Calculated properties

With LDA, we obtain for hexagonal PdYP in P-6m2, hexagonal (remark: doubtful: it includes the strain energy of another functional's geometry) an enthalpy of formation of -1.32 eV/atom. With DSH, we obtain for Xe in Fm-3m (at 2 GPa) a theoretical energy band gap of 9.46 eV. In the lab, Xe (solid) at ambient pressure shows a band gap of 9.28 eV (ionization to conduction band bottom). With rev-vdW-DF2, we obtain for rhombohedral IrTe6Br3 in R-3c, rhombohedral (uniaxially strained by +0.75% along [0001]) an average electron effective mass of 0.30 m_0. With SCAN+rVV10, we obtain for cubic ZnPt2 in Fd-3m, cubic an enthalpy of formation of -0.04 eV/atom. Calculations on orthorhombic Co4Ir2MoTa in Amm2, orthorhombic with GGA-PBEsol yield a DOS within ~0.2 eV of EF of 0.780 states/eV per atom, a spin polarisation of the electronic states near the Fermi level of 2.29 %, a GH of 158.2 GPa, a VRH Young's modulus of 404.7 GPa, a largest local magnetic moment (spin contribution) of 0.192 Bohr magnetons and a polycrystalline Poisson's ratio ν (Hill average) of 0.279. Calculations on rhombohedral Al4Cu2Ag in R-3m, rhombohedral with r²SCAN+rVV10 yield a theoretical energy band gap of 0.00 eV. With MACE-MPA-0 (machine-learned potential), we obtain for trigonal Cd3Be3SeTe5 in P3m1, trigonal a lowest q = 0 optical phonon frequency ν_opt (minus sign if imaginary) of 19.06 cm^-1. Calculations on monoclinic Zn2PdK2Cl8 in C2/m, monoclinic with HSE yield an average electron effective mass of 2.53 m_0. With r²SCAN-L, we obtain for Sb2InSn in P4/mmm (-3% biaxial strain in the (001) plane) a volume per atom of 27.3 Å^3/atom. Calculations on orthorhombic AlHfGe in Cmcm, orthorhombic with vdW-DF-cx yield a DOS within ~0.2 eV of EF of 0.427 states/eV per atom. Calculations on rhombohedral Ga3Rh4Ge in R3, rhombohedral with LDA yield a theoretical energy band gap of 0.00 eV. Calculations on monoclinic VCaI4 in P2/m, monoclinic with LDA (remark: doubtful: it includes the strain energy of another functional's geometry) yield an enthalpy of formation of -1.30 eV/atom. With MACE-MPA-0 (machine-learned potential), we obtain for hexagonal Sn2InAg3 in P6/mmm, hexagonal (remark: without LO-TO splitting) a top zone-centre optical mode of 153 cm^-1. Calculations on tetragonal TaTi4C5 in I4/m, tetragonal (in the Zr4TaC5 lattice) with GGA-PBEsol yield a DOS within ~0.2 eV of EF of 0.269 states/eV per atom, a GH of 113.9 GPa, a VRH Young's modulus of 255.6 GPa, an elastic stiffness constant C11 of 239.2 GPa, an elastic stiffness constant C12 of 33.29 GPa and an elastic stiffness constant C13 of 63.58 GPa. Calculations on tetragonal Ga5NiU in P4/mmm, tetragonal with r²SCAN (remark: not the ground state) yield a net magnetization of 0.32 Bohr magnetons per atom. With PBE0, we obtain for tetragonal CaC4O4 (calcium squarate) in I4_1/amd, tetragonal a theoretical energy band gap of 6.25 eV.